optB88-vdW//rev-vdW-DF2 gives the reaction IrCp(CO)2* → Ir(CO)2* + (Cp)* on Ir(211) precovered with 5.5 H per nm² (A = 1.82 nm²) (remark: the same calculation in rev-vdW-DF2 missed its lab check on clean surfaces' barriers; the saddle is mainly another motion than the bond's breaking; the clean surface's value is doubtful) a change in apparent activation energy relative to the clean surface, both measured from the gas phase of 1.49 eV. r2SCAN+rVV10 predicts that the etch step *OH + *OH → *O + H2O(g) (H2O forming from OH and a neighbouring OH; once the site has reacted with 2 HCl) on bare amorphous Al2O3 (at a site with one O that starts bonded to H at 0.97, Al at 1.85, Al at 1.88 and Al at 2.40 Å, whose 0.97 Å bond breaks, 1.11 nm² cell) (remark: not checked against measurements; a higher saddle may lie on the way; includes a rearrangement after desorption; one patch of a glass that a learned potential made; the initial surface may have a lower form) has an overall activation barrier including desorption (largest uphill energy difference from any state to a later one) of 2.10 eV. DFT-PBEsol predicts that Al diffusion along the Σ13 (510)[001] symmetric tilt grain boundary in fcc Cu (remark: the same calculation in r2SCAN missed its lab check; may depend on the cell's width) has a migration energy of the Al interstitial or interstitialcy along [1-50] of 2.06 eV. optB86b-vdW on r2SCAN geometries predicts that Bi migration by the vacancy mechanism in ZrN [Fm-3m] (on Zr's site, paired with a vacancy of Zr, rich limits set by the pure elements or spontaneous vacancies, ignoring other compounds) (remark: the same calculation in r2SCAN missed its lab check; diffusion in real samples may be far faster) has a diffusion activation energy at the equilibrium vacancy concentration under Zr-rich conditions of 6.80 eV and a diffusion activation energy at the equilibrium vacancy concentration under N-rich conditions of 3.98 eV. r2SCAN ΔSCF on r2SCAN+rVV10 geometries gives a surface Si atom (bonded to 3 N, and to S of the adsorbate; 0.2 Å above the adsorbate-free surface's top heavy atom) beside intact adsorbed H2S on pristine (10-10) facet of β-phase Si3N4 (adsorption density 0.76 nm⁻²) (remark: its lab check passed, but had no case like this) a binding energy Eb of the silicon 2p3/2 level with respect to the vacuum level of the surface without adsorbates (calibrated to one measured line) of 108.20 eV, a Si 2p3/2 BE shift from the substrate signal of 0.81 eV, a Si 2p3/2 initial-state shift vs. the substrate line of 0.77 eV and a screening component of the substrate-referenced silicon 2p3/2 binding-energy shift of 0.04 eV. DFT-r2SCAN predicts that an In atom (with a share of the trapped electrons; neighbours O at 2.12, 2.14, 2.14, 2.15 and 2.40 Å; nearest metal Ga at 2.68 Å; 2.22 Å from the defect) at an O vacancy (charge 0; the missing O was bonded to 1 In and 2 Ga; nearest metals Ga at 1.2 Å, In at 2.2 Å, Ga at 2.6 Å, Ga at 2.8 Å and Ga at 3.5 Å) in amorphous In-Ga oxide (In:Ga = 1:2) (remark: a learned potential made the glass) has a change in atomic-sphere s occupancy Δns (same atom, with the defect minus without) of 0.07. HSE06-D3(BJ) on r2SCAN+rVV10 geometries gives the ZrSSe/SnSe2 heterobilayer (ZrSSe on top, ordered S-Zr-Se from the bottom) under interlayer sliding from AbC AbC to AbC BcA stacking (anion positions in capital letters, lowest plane first, strained to remove the lattice mismatch) (remark: not checked against measurements) a Δ(V_vac,top − V_vac,bottom) of 1.6 mV and a switchable 2D polarization (half the absolute change in out-of-plane dipole moment per unit area) of 0.007 pC/m. r2SCAN-D4/SMD//B3LYP-D4 with no outer waters gives the aqueous conversion of [Ba(NH3)(H2O)8]²⁺ (capped square antiprismatic, singlet) to [Ba(NH3)(H2O)6]²⁺ (capped trigonal prismatic, singlet) (balanced by liquid water) (remark: not checked against measurements) a ΔG°(25 °C) of 4.5 kJ mol⁻¹.